First-principles data

a-Si3N4 slab terminated by NH2 (4.3 nm⁻²) and NH (4.3 nm⁻²), reaction N-H* + Ru(EtCp)(NC4H4) → N-Ru(EtCp)* + pyrrole (Ru(EtCp)(NC4H4) = (ethylcyclopentadienyl)(pyrrolyl)ruthenium) at a full inhibitor layer of acetylacetone (enol) (bound by Hacac + NH2* → C5H7O2* + NH3; 3.4 per nm²), 1.16 nm² cell by rev-vdW-DF2//r2SCAN+rVV10 (remark: not checked against measurements; from a constrained structure, not a true saddle; its edge-sharing tetrahedra may be unusually reactive; one patch of a glass that a learned potential made; the slab has a lower form) => ΔE‡ relative to the separated reactants 5.23 eV, energy barrier with respect to the adsorbed state 5.88 eV, ΔE_TS, inhibited minus uninhibited surface, each at its best site 4.93 eV
isolated neutral Li–Co atom pair, lowest electronic state found, relative to the separate atoms by scalar-relativistic Hartree-Fock (remark: not checked against measurements) => interaction energy at a separation of 0.7 Å 65.64 eV, interaction energy at a separation of 0.8 Å 40.26 eV, interaction energy at a separation of 0.9 Å 25.44 eV, interaction energy at a separation of 1 Å 16.79 eV, interaction energy at a separation of 1.1 Å 11.72 eV, interaction energy at a separation of 1.2 Å 8.670 eV
the gas-phase dissociation GaMe(NHMe) → GaMe + NHMe by CCSD(T)//ωB97X-D3(BJ) (remark: not checked against measurements) => bond dissociation energy D_0 1.84 eV
Ni(OAc)⁻(g) → Ni(g) + OAc⁻(g) by ωB97M-V//ωB97X-D3(BJ) (remark: not checked against measurements; a ground state's spin is unsure) => energy change on dissociation at 0 K 1.59 eV
the reaction CHNC* → CH* + CN* on Ru(10-11) by RPBE//rev-vdW-DF2 (remark: not checked against measurements) => ΔE_r (each adsorbed species calculated separately) -1.55 eV
Ni(cyclo[CCHCHCHCH]) adsorbed on Al/Ni-terminated NiAl(110) precovered with 1.8 Ni(Cp) per nm², 1.64 nm² cell by rev-vdW-DF2 (remark: this method missed its lab check on clean surfaces; the clean surface's cell may differ in width) => adsorption energy relative to that on the clean surface (positive = destabilized) -0.01 eV
an isolated pair of neutral Be and Mo atoms, lowest electronic state found, relative to the separate atoms by scalar-relativistic PBE0 (remark: not checked against measurements) => interaction energy at a separation of 1.4 Å 6.181 eV, interaction energy at a separation of 1.5 Å 4.216 eV, interaction energy at a separation of 1.6 Å 2.794 eV, interaction energy at a separation of 1.8 Å 0.939 eV, interaction energy at a separation of 2 Å -0.092 eV, interaction energy at a separation of 2.2 Å -0.686 eV
cubic SrTiO3 [Pm-3m], Ru on Sr's site by G0W0@r2SCAN + r2SCAN relaxation energies (remark: less sure for a partly filled d or f shell; the host's gap is unsure; not converged with the cell's size; not checked against measurements) => (0/1+) charge transition level above the VBM 2.23 eV
cluster of 6 Ti atoms on the clean β-Mo2N(001) surface, lowest form found, unreacted with the surface by DFT (PBEsol) (remark: the same calculation in r2SCAN+rVV10 missed its lab check; rests on an intact structure that is metastable against reacting with the surface) => energy gain per atom on clustering of isolated adatoms (positive if clustering is favorable) 0.59 eV, detachment energy of one atom to an isolated adatom 0.86 eV, energy per atom relative to the bulk metal 0.10 eV, average energy per atom needed to remove all atoms of the cluster from the surface to vacuum as free atoms 5.73 eV, fragmentation energy into adsorbed clusters of 4 and 2 atoms 0.85 eV, fragmentation energy into adsorbed clusters of 3 and 3 atoms 1.38 eV
isolated neutral Na–Te atom pair, lowest electronic state found, spin-unrestricted by scalar-relativistic r2SCAN => difference between the numbers of majority- and minority-spin electrons at 1.3 Å 1, difference between the numbers of majority- and minority-spin electrons at 1.4 Å 1, difference between the numbers of majority- and minority-spin electrons at 1.5 Å 1, difference between the numbers of majority- and minority-spin electrons at 1.6 Å 1, difference between the numbers of majority- and minority-spin electrons at 1.8 Å 1, difference between the numbers of majority- and minority-spin electrons at 2 Å 1
amorphous In-Ga-Zn oxide (In:Ga:Zn = 3:1:2), O atom (bonded to 2 In and 2 Zn; 3.90 Å from the defect) at an O vacancy (charge 0; the missing O was bonded to 1 In and 3 Zn; nearest metals In at 1.7 Å, Zn at 2.0 Å, Zn at 2.3 Å, Zn at 2.5 Å and Zn at 3.4 Å) by r2SCAN meta-GGA (remark: not checked against measurements; a learned potential made the glass; it may ionize in a larger cell; with the core hole its sign may differ) => initial-state O 1s core-level shift (CLS) from the mean O binding energy in the defect-free film 0.14 eV, defect-induced initial-state shift in the O 1s binding energy of the same atom 0.01 eV
hydroxylated (-111) face of monoclinic-phase ZrO2 bearing 4.5 bridging OH groups per square nanometer, surface Zr atom (bonded to 6 O, and to O of the adsorbate; 1.7 Å below the adsorbate-free surface's top heavy atom; one of 2 alike) beside the adsorbed product of the step OH* + CF3COOH → O2CCF3* + H2O, coverage 0.75 per nm² by PBEsol ΔSCF on r2SCAN+rVV10 geometries (remark: its lab check passed, but had no case like this; the product may have lower forms; less sure for a transition metal in a compound) => zirconium 3d5/2 core-electron binding energy shift (ΔCEBE) from the same level in the substrate 0.13 eV